DFT results

Measurements on CsI (Pm-3m) find a formation enthalpy of -346.6 kJ/mol, or -1.796 eV/atom (B2, 298.15 K). BEEF-vdW predicts that CsCl-type CsI (space group Pm-3m) has a ΔE$_{f}$ of -1.61 eV atom⁻¹.
As measured, ZrSi2 (Cmcm) has a formation enthalpy of -159 kJ/mol (C49, 298 K). BEEF-vdW, with its ensemble's spread predicts that ZrSi2 (space group Cmcm) has a ΔE$_{f}$ of -0.63 eV atom⁻¹.
Experimentally, MnS (F-43m) has a formation enthalpy of -47.6 kcal/mol (β, sphalerite, 298 K). B3LYP gives beta-MnS (space group F$\bar{4}$3m) a ΔE$_{f}$ of -1.30 eV atom⁻¹.
When WCl6 (R-3) is measured, the formation enthalpy is -602.5 kJ/mol (298 K). revPBE predicts that WCl$_{6}$ (space group R$\bar{3}$) (remark: it relaxed far from the starting structure) has a ΔE$_{f}$ of -0.88 eV atom⁻¹.
vdW-DF3-opt2 gives pseudo-hollandite TlCr$_{5}$Se$_{8}$ a ΔE$_{f}$ of -0.52 eV atom⁻¹.
MS2 predicts that Pd2TiIn (space group Fm-3m) has a ΔE$_{f}$ of -0.61 eV atom⁻¹.
r²SCAN+D3 predicts that Mn$_{2}$Mo$_{3}$O$_{8}$ (space group P6$_{3}$mc) (remark: D3 may have made this false) has a ΔE$_{f}$ of -2.13 eV atom⁻¹.
PBE predicts that Cu3Au-type PdCu$_{3}$ has a ΔE$_{f}$ of -0.10 eV atom⁻¹.